Calculated properties

[HSE06-D3(BJ)//r2SCAN+rVV10 with a CCSD(T) cluster correction] Si(111), with one OH on each top Si atom, reaction O-H* + AlMe3 → O-AlMe2* + CH4 (first ligand exchange), in-plane supercell area of 1.15 nm² (remark: r2SCAN+rVV10 missed its lab check on barriers): E(TS) − E(adsorbed reactants) = 0.61 eV, transition state energy E_TS referenced to the non-interacting reactants = -0.56 eV, reverse barrier from the adsorbed products = 1.68 eV
[HSE06-D3(BJ)//r2SCAN+rVV10 with a CCSD(T) cluster correction] (10-10)-oriented β-Si3N4 covered by NH2 and NH species at respective areal densities of 4.5 and 4.5 per nm², etch step (*N)3Si(NH2) + HCl(g) → (*N)2SiCl(NH2) + *NH (HCl breaking the Si-N back bond), simulation cell of 1.32 nm² (remark: r2SCAN+rVV10 missed its lab check on barriers; a higher saddle may lie on the way; a proton is already shared or passed in the adsorbed state; the saddle covers only a later part of the step): E(TS) − E(adsorbed reactants) = 2.33 eV
[RPBE//r2SCAN+rVV10] otherwise clean 2×1 surface of fully strained Si0.5Ge0.5(001) on Si, in-plane strain −2.0%, reaction CH2* → CH* + H* (decomposition of an adsorbed fragment; the group's H moves to a surface Ge atom that is bonded to its site) bridging neighbouring atoms of two dimers in one row (Si and Si), A = 2.36 nm² per surface cell (remark: r2SCAN+rVV10 missed its lab check on barriers; a state with two lone dangling bonds may have a lower, spin-polarized form; one random arrangement of the alloy; other bonds change too; the path was followed in a higher electronic state): activation barrier = 2.09 eV
[r2SCAN+rVV10] bare Si(001)-(2×1) surface, biaxial strain +3.0%, reaction S (adatom) + Si (top layer) → S (top layer) + Si (adatom) (an adatom's exchange into the top layer), A = 2.51 nm² per surface cell (remark: not checked against measurements; a bare dimer is flat rather than buckled in some state; a lower path may exist; a structure isn't fully relaxed; on this stretched face a flat dimer may be lower): barrier height with respect to an intermediate = 2.35 eV, reverse barrier height E_b,rev = 0.98 eV
[RPBE//r2SCAN+rVV10] H/Ge(111) at a coverage of one H on every top-layer Ge atom, etch step (*Ge)SiBr3 + HCl(g) → *GeH + SiBr3Cl(g) (HCl breaking the last Si-Ge back bond), simulation cell of 1.25 nm² (remark: r2SCAN+rVV10 missed its lab check on barriers): E(TS) − E(adsorbed reactants) = 2.05 eV, transition state energy E_TS referenced to the free reactants = 2.14 eV, reverse barrier from the adsorbed products = 2.77 eV, overall energy barrier (largest increase from any state to a subsequent one, including desorption) = 2.14 eV
[r2SCAN+rVV10] Ta(110) clean surface, reaction ZnEt2 → ZnEt* + Et* (dissociative adsorption), A = 1.23 nm² per surface cell (remark: this method missed its lab check on barriers): surface reaction barrier from the adsorbed reactant, E_act = 0.01 eV, relative energy of the transition state (zero = separated reactants) = -2.02 eV, reverse barrier height E_b,rev = 1.12 eV
[rev-vdW-DF2//r2SCAN+rVV10] SiO2(101) surface in the α-cristobalite phase with a silanol number of 4.9 OH/nm² (single silanols), etch step (*O)SiF(CH3)2 + HF(g) + NH3(g) → *OH + NH3(g) + SiF2(CH3)2(g) (HF breaking the last Si-O back bond, with NH3 as the proton's relay), simulation cell of 1.63 nm² (remark: r2SCAN+rVV10 missed its lab check on barriers; a barrierless path may exist; a higher saddle may lie on the way; a proton is already shared or passed in the adsorbed state): E(TS) − E(adsorbed reactants) = 1.02 eV, overall energy barrier (largest increase from any state to a subsequent one, including desorption) = 1.74 eV
[HSE06-D3(BJ)//r2SCAN+rVV10] 4H-SiC(000-1) surface terminated by one H on every topmost C atom, etch step (*Si)3CH + Cl(g) → (*Si)3C• + HCl(g) (Cl• taking H), surface area of 0.98 nm² per cell (remark: this method missed its lab check on barriers; its electronic state is in doubt; no saddle was found; on the hexagonally stacked one of this polytype's two terraces; semilocal DFT tends to lower or remove radicals' barriers; the gas has taken charge in one state, which semilocal DFT tends to put too low): forward activation barrier starting from the adsorbed reactant = 0.69 eV
[r2SCAN+rVV10] amorphous-phase Zr2Al2O7, reaction Al-O + H2 → Al-H + H-O of one molecule with one Al-O bond, at the bond with the lowest TS energy found (remark: barely checked against measurements; a learned potential made the glass; probably about 0.2 eV too low, to judge by coupled cluster on molecules; the search is unsure in glasses with a metal): E_TS − E(lowest state of the molecule beside the bond) = 0.33 eV
[r2SCAN+rVV10] LiF (100), ligand transfer F* + SiI4 → I* + SiFI3, which hands I to a top Li atom (originally bonded to 5 F), surface area of 1.18 nm² per cell (remark: this method missed its lab check on barriers): forward activation barrier starting from the adsorbed reactant = 1.01 eV, apparent activation barrier relative to the separated reactants = 0.52 eV, reverse barrier from the adsorbed products = 0.19 eV
[PBE0-D3(BJ) on r2SCAN+rVV10 geometries] amorphous-phase Ta2O5, reaction Ta-O + H2S → Ta-SH + H-O of one molecule with one Ta-O bond, at the bond with the lowest TS energy found (remark: barely checked against measurements; a learned potential made the glass; probably about 0.2 eV too low, to judge by coupled cluster on molecules; the search is unsure in glasses with a metal; not counting bonds whose product is barely a minimum; the attacked bond doesn't fully break; a higher saddle may lie on the way; includes the molecule's move from another atom, where it may react more easily): E_TS − E(lowest state of the molecule beside the bond) = 0.72 eV
[r2SCAN+rVV10] fluorinated wurtzite ZnO(10-10) with 11.9 F/nm², ligand transfer F* + Ga(NMe2)3 → NMe2* + GaF(NMe2)2, which hands NMe2 to a top Zn atom (originally bonded to 4 F and 1 O), surface area of 1.34 nm² per cell (remark: this method missed its lab check on barriers; a higher saddle may lie on the way; its electronic state is in doubt; the path was followed in a higher electronic state; the surface is metastable, as it has a lower form): forward activation barrier starting from the adsorbed reactant = 1.57 eV, apparent activation barrier relative to the separated reactants = -0.91 eV, reverse barrier from the adsorbed products = 0.67 eV
[ωB97M-V//r2SCAN+rVV10] hydroxylated monoclinic ZrO2(-111), with 2.3 terminal OH, 2.3 bridging OH and 2.3 H2O per nm², reaction O-H* + ZrCp(NMe2)3 → O-Zr(C5H5)(NMe2)2* + HNMe2 (first ligand exchange), 1.33 nm² cell (remark: r2SCAN+rVV10 missed its lab check on barriers; a lower path may exist): surface reaction barrier from the adsorbed reactant, E_act = 0.16 eV, relative energy of the transition state (zero = separated reactants) = -0.99 eV, reverse barrier from the adsorbed products = 0.50 eV
[RPBE//r2SCAN+rVV10] GaAs(100)-(2×2) surface whose top layer is As dimers, each with one H, etch step *Ga + *AsH + HF(g) + NH3(g) → *Ga-F + *AsH-H + NH3(g) (HF splitting its H-F bond over Ga and AsH, with NH3 as the proton's relay), surface area of 1.28 nm² per cell (remark: not checked against measurements; a higher saddle may lie on the way; a lower path may exist; the saddle covers only a later part of the step): forward activation barrier starting from the adsorbed reactant = 0.84 eV, apparent activation barrier relative to the separated reactants = 0.52 eV
[RPBE//r2SCAN+rVV10] hydrogen-covered InN(0001), reaction Al(CH3)3(g) + H* → Al(CH3)2* + CH4(g) (exchange with a surface group; the molecule's C atom bonds to the surface group's H atom, and the rest of the molecule stays on the surface) at a surface In atom, 75% H coverage of the top-layer atoms, lateral cell area 1.30 nm² (remark: not checked against measurements; a carrier lies partly on the slab's underside; the barrier may be largely the molecule's release from another site): surface reaction barrier from the adsorbed reactant, E_act = 1.05 eV, relative energy of the transition state (zero = separated reactants) = 0.89 eV
[r2SCAN+rVV10] bare Pt(111), reaction NMe2* + H* → HNMe2 (ligand's removal by adsorbed hydrogen; following HNMe2 → NMe2* + H*), 1.07 nm² cell (remark: not checked against measurements; its electronic state is in doubt): activation barrier = 0.62 eV, reverse barrier from the adsorbed products = 1.27 eV, overall energy barrier including desorption (largest rise from any state to a later one) = 1.70 eV
[rev-vdW-DF2//r2SCAN+rVV10] clean GaSb(110), reaction As(CH3)3(g) → As(CH3)2* + CH3* (dissociative adsorption; As(CH3)2 goes to the Sb atom and CH3 to the Ga atom) at two bonded surface atoms (bare Ga and bare Sb), 1.58 nm² cell (remark: r2SCAN+rVV10 missed its lab check on barriers; a lower path may exist; one fragment hasn't reached its own site): surface reaction barrier from the adsorbed reactant, E_act = 2.06 eV, relative energy of the transition state (zero = separated reactants) = 1.19 eV
[ωB97M-V//r2SCAN+rVV10] β-ZrF4(100) + 1 ZrF4 unit, ligand transfer F* + B(CH3)3 → CH3* + BF(CH3)2, which hands CH3 to the added Zr atom (originally bonded to 6 F), surface area of 1.54 nm² per cell (remark: r2SCAN+rVV10 missed its lab check on barriers; a lower path may exist): forward activation barrier starting from the adsorbed reactant = 0.54 eV, apparent activation barrier relative to the separated reactants = 0.23 eV, reverse barrier from the adsorbed products = 0.07 eV, overall barrier including desorption (largest rise from any state to a later one) = 1.17 eV
[HSE06-D3(BJ)//r2SCAN+rVV10] bare monoclinic HfO2(-111), reaction InMe2* → InMe* + Me* (further dissociation; following InMe3 → InMe2* + Me*; the grafted In is bonded to two O of the surface), 1.31 nm² cell (remark: not checked against measurements): activation energy = 1.21 eV, energy barrier in the reverse direction = 0.02 eV
[RPBE//r2SCAN+rVV10] Ni(111) with 1.2 I per nm² on its terrace, etch step *NiI + *I → NiI2(g) (the Ni is an adatom, and takes I from the terrace), 0.83 nm² cell (remark: not checked against measurements): activation barrier = 0.12 eV, reverse barrier from the adsorbed products = 0.39 eV
[r2SCAN+rVV10] W(110) clean surface, reaction AlMe2(OiPr) → AlMe(OiPr)* + Me* (dissociative adsorption), A = 1.13 nm² per surface cell (remark: this method missed its lab check on barriers; no saddle was found; the barrier from the intact adsorbed state is unknown): energy barrier measured from the start of the path = 0.00 eV
[RPBE//r2SCAN+rVV10] unpassivated monoclinic WO3(001) surface, reaction WF6 → WF5* + F* (dissociative adsorption), A = 1.08 nm² per surface cell (remark: r2SCAN+rVV10 missed its lab check on barriers): surface reaction barrier from the adsorbed reactant, E_act = 0.98 eV, relative energy of the transition state (zero = separated reactants) = 1.32 eV, reverse barrier height E_b,rev = 0.52 eV, overall energy barrier (largest rise from any state to a later one) = 1.32 eV
[HSE06-D3(BJ)//r2SCAN+rVV10] clean Ge(001)-(2×1) surface, reaction GeH4(g) → GeH3* + H* (dissociative adsorption; GeH3 goes to the B atom and H to the Ge atom) at the two atoms of one dimer (bare Ge and bare B), A = 2.56 nm² per surface cell (remark: r2SCAN+rVV10 missed its lab check on barriers; a barrierless path may exist; one fragment hasn't reached its own site; the saddle may be that of another motion): surface reaction barrier from the adsorbed reactant, E_act = 0.16 eV, relative energy of the transition state (zero = separated reactants) = -0.31 eV, overall energy barrier (largest rise from any state to a later one) = 0.16 eV
[rev-vdW-DF2//r2SCAN+rVV10] (0001)-oriented α-Al2O3 with a hydroxylated surface, 15.3 bridge-bonded OH per nm², reaction O-AlMe(OiPr)* + H2O2 → O-Al(OMe)(OiPr)* + H2O (oxidant's insertion; following O-H* + AlMe2(OiPr) → O-AlMe(OiPr)* + CH4; the grafted Al is bonded to one O and one OH of the surface), A = 1.37 nm² per surface cell (remark: not checked against measurements): surface reaction barrier from the adsorbed reactant, E_act = 0.46 eV, relative energy of the transition state (zero = separated reactants) = -0.51 eV, reverse barrier from the adsorbed products = 3.98 eV, overall energy barrier including desorption (largest rise from any state to a later one) = 0.68 eV
[ωB97M-V//r2SCAN+rVV10] α-AlF3, (11-20) surface, ligand transfer F* + B(CH3)3 → CH3* + BF(CH3)2, which hands CH3 to a top Al atom (originally bonded to 5 F), surface area of 1.39 nm² per cell (remark: r2SCAN+rVV10 missed its lab check on barriers): forward activation barrier starting from the adsorbed reactant = 0.43 eV, apparent activation barrier relative to the separated reactants = -0.25 eV, reverse barrier from the adsorbed products = 0.27 eV
[r2SCAN+rVV10] amorphous La2Si2O7, reaction Si-O + HCl → Si-Cl + H-O of one molecule with one Si-O bond, at one 1.69 Å bond picked as typical, with the attacked Si bonded to 4 O, and the leaving O to 2 Si and 1 La at angles of 90° and 135° to the bond (remark: barely checked against measurements; a learned potential made the glass; other bonds change too; probably about 0.2 eV too low, to judge by coupled cluster on molecules; the search is unsure in glasses with a metal; the highest of 3 saddles; includes the molecule's move from another atom, where it may react more easily; leaves out any barrier to the bond's final parting): E_TS − E(lowest state of the molecule beside the bond) = 0.12 eV
[r2SCAN+rVV10] clean In0.5Ga0.5As(110) surface, etch step HF(g) → F (on 1 Ga) + H (on 1 As) (HF splitting its H-F bond, starting over Ga and As), simulation cell of 1.46 nm² (remark: not checked against measurements; the alloy is an ordered stand-in): E(TS) − E(adsorbed reactants) = 0.29 eV, transition state energy E_TS referenced to the free reactants = -0.30 eV, back-reaction barrier = 0.41 eV
[ωB97M-V//r2SCAN+rVV10] clean r-TiO2(110), reaction H2S → SH* + H* (dissociative adsorption), A = 1.15 nm² per surface cell (remark: r2SCAN+rVV10 missed its lab check on barriers; sensitive to the slab's thickness): surface reaction barrier from the adsorbed reactant, E_act = 0.29 eV, relative energy of the transition state (zero = separated reactants) = -0.49 eV, reverse barrier height E_b,rev = 0.51 eV
[RPBE//r2SCAN+rVV10] fluorinated β-Ga2O3(010), with 11.6 F per nm², ligand transfer F* + B(NMe2)3 → NMe2* + BF(NMe2)2, which hands NMe2 to a top Ga atom (originally bonded to 3 F and 2 O), 1.37 nm² cell (remark: r2SCAN+rVV10 missed its lab check on barriers; a lower path may exist; the surface is metastable, as it has a lower form): forward activation barrier starting from the adsorbed reactant = 0.78 eV, apparent activation barrier relative to the separated reactants = 1.44 eV, reverse barrier from the adsorbed products = 1.54 eV
[rev-vdW-DF2//r2SCAN+rVV10] hydrogen-covered AlN(000-1), reaction AlCH3(g) + H* → AlH(CH3)* (insertion in a surface bond) at a surface N atom, H on 75% of the outermost-layer atoms, 1.00 nm² cell (remark: not checked against measurements): E(TS) − E(adsorbed reactants) = 0.79 eV, transition state energy E_TS referenced to the non-interacting reactants = -0.72 eV, energy barrier in the reverse direction = 2.00 eV